{"compound": "ordered Ga0.8Al0.2As", "space_group": "Imm2", "system": "Cu_i⁰ defect, supercell size: 30 atoms", "method": "PBEsol", "max. displacement of host atoms [angstrom]": 0.127}
{"compound": "Pt", "space_group": "Fm-3m", "system": "neutral N interstitial, 27-atom cell", "method": "PBEsol", "max. displacement of host atoms [angstrom]": 0.183}
{"compound": "β-MoSi2", "space_group": "P6222", "system": "neutral Li interstitial, 27-atom cell", "method": "PBEsol", "max. displacement of host atoms [angstrom]": 0.294}
{"compound": "Ba5Si3", "space_group": "P4/ncc", "system": "N_i⁰ defect, supercell size: 32 atoms", "method": "r2SCAN", "max. displacement of host atoms [angstrom]": 0.493}
{"compound": "ordered Sc0.4In0.4Ga0.2N", "space_group": "R3m", "system": "O_i⁰ defect, supercell size: 30 atoms", "method": "LDA", "max. displacement of host atoms [angstrom]": 0.576}
{"compound": "Ga3Sb2As", "space_group": "Imm2", "system": "F_i⁰ defect, supercell size: 30 atoms", "method": "r2SCAN", "max. displacement of host atoms [angstrom]": 0.264}
{"compound": "YC6", "space_group": "P63/mmc", "system": "neutral C interstitial, 42-atom cell", "method": "PBEsol", "max. displacement of host atoms [angstrom]": 0.865}
{"compound": "YLaO3", "space_group": "P3m1", "system": "Li_i⁰ defect, supercell size: 30 atoms", "method": "PBEsol", "max. displacement of host atoms [angstrom]": 0.354}
{"compound": "rock-salt AgBr", "system": "Br_i⁰ defect, supercell size: 32 atoms", "method": "PBE", "max. displacement of host atoms [angstrom]": 0.770}
{"compound": "SnZrHf2O8", "space_group": "Fmm2", "system": "Sn_i⁰ defect, supercell size: 24 atoms", "method": "r2SCAN", "max. displacement of host atoms [angstrom]": 0.700}
{"compound": "2H-WS2", "space_group": "P63/mmc", "system": "S_i⁰ defect, supercell size: 24 atoms", "method": "rev-vdW-DF2", "max. displacement of host atoms [angstrom]": 0.984}
{"compound": "ordered In0.4Ga0.2Al0.4P", "space_group": "Cm", "system": "Al_i⁰ defect, supercell size: 30 atoms", "method": "r2SCAN", "max. displacement of host atoms [angstrom]": 2.275}
{"compound": "ordered Mo0.75W0.25S2", "space_group": "Imm2", "system": "Mo_i⁰ defect, supercell size: 24 atoms", "method": "r2SCAN+D3(BJ)", "remark": "doubtful: the cells may differ in a second way, such as a distortion that only some of them made, so their differences needn't come from the stated change", "max. displacement of host atoms [angstrom]": 0.948}
{"compound": "β-Ge3N4", "space_group": "P63/m", "system": "neutral N interstitial, 42-atom cell", "method": "PBEsol", "max. displacement of host atoms [angstrom]": 0.477}
{"compound": "SnSi2Ge3", "space_group": "I-4m2", "system": "neutral Si interstitial, 54-atom cell", "method": "PBEsol", "max. displacement of host atoms [angstrom]": 0.101}
{"compound": "Al3Hf2", "space_group": "Fdd2", "system": "Al_i⁰ defect, supercell size: 30 atoms", "method": "r2SCAN", "max. displacement of host atoms [angstrom]": 0.955}